{"formula": "the reaction Al(CH3)3* → Al(CH3)2* + CH3* on Al-terminated γ-TiAl(110) precovered with 8.8 Cl per nm²", "case": "1.37 nm² cell", "xc": "r2SCAN+rVV10//rev-vdW-DF2", "remark": "the same calculation in rev-vdW-DF2 missed its lab check on clean surfaces' barriers; the surface itself rearranges; the layer rearranges into a lower form than its reference; an adsorbed state may be short-lived; the layer has a lower arrangement that the search missed; counts from the reactant's rearranged layer; the search may have missed a lower arrangement of the layer; may include a further rebuilding of the surface; the layer is metastable; the slab's lower magnetic state isn't used", "reaction barrier measured from the adsorbed reactant [eV]": 0.59}
{"formula": "the reaction ScCp3* → Sc(cyclo[CCHCHCHCH])Cp2* + H* on Sc/Si-terminated ScSi(010) (axes c < a < b)", "xc": "RPBE//rev-vdW-DF2", "remark": "an adsorbate's ring lies on the surface, and has nearly left its metal", "reaction barrier measured from the adsorbed reactant [eV]": 0.56}
{"formula": "reaction Ir(Me-amd)(CO)2* → Ir(CO)2* + Me-amd* on Ir(111) precovered with 6.2 CH3 per nm²", "case": "1.61 nm² cell, Me-amd: N,N'-dimethylacetamidinate", "xc": "optB88-vdW//rev-vdW-DF2", "remark": "the same calculation in rev-vdW-DF2 missed its lab check on clean surfaces' barriers; a lower path may have been missed; the saddle is mainly another motion than the bond's breaking", "reaction barrier measured from the adsorbed reactant [eV]": 1.36, "E_a,app (from the gas-phase reactant) [eV]": -0.44}
{"formula": "step SiBr3CH3* → SiBr3* + CH3* on the tetragonal polymorph of MoSi2, (110) facet, Mo/Si-terminated", "xc": "optB88-vdW//rev-vdW-DF2", "remark": "the same calculation in rev-vdW-DF2 missed its lab check", "reaction barrier measured from the adsorbed reactant [eV]": 1.73, "E_a,app (from the gas-phase reactant) [eV]": -0.60}